| Crystal | Case | Method | Remark | Result |
|---|---|---|---|---|
| (101)-oriented alpha-cristobalite SiO2 with 4.9 Q3 Si-OH surface sites per nm² | band of the Mo-Cl stretch of Cl bonded to Mo (one mode per cell) at the reacting site after the step O-MoCl4* + BEt3 → O-MoEtCl3* + BEt2Cl (earlier: MoCl5 binds at O-H and loses Cl as HCl), cell area 1.6 nm² | r2SCAN+rVV10 | such values missed their lab check in r2SCAN+rVV10; the product may have lower forms; less sure, as it couples to atoms that were held | harm. freq. 335 1/cm; harmonic wavenumber with deuterium substituted for hydrogen 328 1/cm |
| GaN | As-Mn pair (As_N–Mn_Ga), charge 0, spin 2, about C3v symmetry, nucleus: Mn with 3 N at 1.99 to 2.00 Å and 1 As at 2.31 Å, part of the defect and with the most spin | r2SCAN on HSE06 geometries | - | integrated spin magnetization in the atom's Voronoi volume 3.791 electrons |
| XeF2 adsorbed on hydroxylated m-HfO2(001), 7.6 bridging OH nm⁻² | coverage 0.95 per nm², reacted: split into Xe (unbound) and 2 × F (on Hf), 2 Xe-F bonds opened | rev-vdW-DF2//r2SCAN+rVV10 | not checked against measurements; other products may be lower | ΔE_ads, reactive, from the gas phase (exothermic < 0) -1.44 eV |
| monoclinic ZrO2 | La-Ti pair (La_Zr–Ti_Zr), charge 0, spin 1/2, about C1 symmetry, nucleus: Zr with 7 O at 2.02 to 2.36 Å, 2.18 Å from the atom with the most spin | r2SCAN on HSE06 geometries | a lower, rearranged state exists; the isotropic part lacks core polarization; in a test radical the isotropic part was over 25% off the all-electron value | ⁹¹Zr anisotropic hyperfine coupling constant b (A∥ = a + 2b) -0.57 MHz |
| fully H-terminated diamond (111), i.e. one H atop each top-layer C | ordered monolayer of the alkene C10H20 (C-H* + R-CH=CH2 → C-CH2CH2R*, R = octyl), molecular coverage 3.65 nm⁻², 1 per periodic cell | BEEF-vdW on rev-vdW-DF2 geometries | this kind of calculation missed its lab check; such changes were mostly too negative | work function shift relative to the uncoated surface, from the vacuum potential step in the absence of band bending -0.38 eV |
| reaction IrCp(CO)2* + O* → Ir(CO)2* + cyclo[CH(O)CHCHCHCH]* on Ir(100) | - | optB88-vdW//rev-vdW-DF2 | this method puts whole depositions too far uphill; an adsorbate's ring lies on the surface, and has nearly left its metal | reaction energy with each species adsorbed separately 0.07 eV |
| 4H-SiC | Ti-N pair (Ti_Si–N_i), 4H polytype, charge +2, spin 1/2, on the quasi-cubic site of Si, about Cs symmetry, nucleus: C with 1 N at 1.26 Å, 2 Si at 1.90 Å and 1 Ti at 2.79 Å, 1.26 Å from the atom with the most spin | HSE | - | principal ¹³C hyperfine coupling constant of smallest magnitude -2.28 MHz; intermediate-magnitude principal value of the ¹³C hyperfine tensor -42.0 MHz; largest-magnitude principal value of the ¹³C hyperfine tensor -51.9 MHz; core polarisation term of the ¹³C isotropic HFCC -12.9 MHz |
| InGaZnO4 with an amorphous structure | Zn atom (bonded to 4 O; 3.92 Å from the defect) at an O vacancy with one H 2.3 Å away (charge +1; as H on metal; the missing O was bonded to 1 In, 1 Ga and 2 Zn; the metals nearest to the vacant site are Ga at 2.0 Å, Zn at 2.2 Å, Zn at 2.4 Å, In at 3.0 Å and Ga at 3.1 Å) | r²SCAN | not checked against measurements; a learned potential made the glass; without the cell's charged background, about 0.2 eV higher per unit of positive charge; with the core hole its sign may differ | Zn 1s XPS binding energy shift (initial-state approximation) referenced to the mean of all Zn sites in the defect-free film -0.02 eV; defect-induced initial-state shift in the Zn 1s binding energy of the same atom -0.07 eV |
| gas-phase dissociative electron attachment e⁻ + NbF5(NCMe) → NbF5⁻ + MeCN | NCMe: acetonitrile | ωB97M-V//ωB97X-D3(BJ) | not checked against measurements | thermochemical threshold Eth(0 K) -1.10 eV |
| the reaction Cu(acac)2* → Cu(CH3C(O)CHC(CH2)O)(acac)* + H* on Al-terminated θ-CuAl2(001) | acac: acetylacetonate | RPBE//rev-vdW-DF2 | the surface itself rearranges; it probably has a faster way to split | ETS − EIS, with the adsorbed reactant as initial state 0.87 eV |
| O3(a) → O2(a) + O(a) on the Rh(111) surface with a preadsorbed chlorine density of 4.0 atoms/nm² | surface cell area 1.01 nm² | rev-vdW-DF2 | this method missed its lab check on clean surfaces' barriers; a stray imaginary mode, so a lower structure may lie near; any barrier to entering the layer is left out; no saddle was found on the path | peak energy of the proposed reaction pathway with respect to the gaseous reactant -2.36 eV |
| CH3OH(a) → CH3O(a) + H(a) on the Mo(110) surface with a preadsorbed chlorine density of 8.9 atoms/nm² | surface cell area 1.12 nm² | harmonic transition-state theory on rev-vdW-DF2 | this method missed its lab check on clean surfaces' barriers | log10(kf/s⁻¹) at 200 °C 3.8; log10(kf/s⁻¹) at 300 °C 4.9; log10(kf/s⁻¹) at 400 °C 5.6; log10(reaction probability per collision from the gas) at 300 °C, site blocking by the layer ignored -8.1 |
| an O vacancy near the interface of orthorhombic Hf0.5Zr0.5O2(100) on amorphous SiO2 | 0.3 Å into the orthorhombic Hf0.5Zr0.5O2 from interface 2 | r²SCAN | one site in one model; a metastable level in HSE06; the defect moves or rebonds away from this site; the same calculation in HSE06 missed its lab check | ε(+2/+1) − E_VBM (orthorhombic Hf0.5Zr0.5O2) 3.66 eV; ε(+1/0) − E_VBM (orthorhombic Hf0.5Zr0.5O2) 2.43 eV |
| anatase (TiO2) | substitutional Co impurity at the Ti site (Co_Ti), charge -1, spin 2, about Cs symmetry, nucleus: Ti with 6 O at 1.92 to 1.99 Å, 3.7 Å from the atom with the most spin | DD-PBE0 on HSE06 geometries | not checked against measurements | quadrupole coupling constant eQV_zz/h for titanium-47 -2.95 MHz |
| amorphous In-Ga-Zn-O (In:Ga:Zn = 5:1:6) | O atom (bonded to 1 In and 3 Zn; 3.39 Å from the defect) at interstitial H (charge +1; as a hydroxyl; nearest metals In at 2.6 Å, In at 2.7 Å, In at 2.7 Å, Zn at 2.9 Å and Ga at 2.9 Å) | HSE06 on r2SCAN geometries | such values missed their lab check; a learned potential made the glass; includes a lasting rearrangement of the glass; the sign means little, as η is near 1 | ¹⁷O C_Q -2.19 MHz |
| near-interface O vacancy with added NH, for a-Al2O3 on a-SiO2 | in the amorphous Al2O3, 1.2 Å away from interface 1 | HSE | one site in one model; the passivant doesn't stay bonded at the defect; the defect moves or rebonds away from this site | net spin magnetic moment in charge state +6 0.00 μ_B |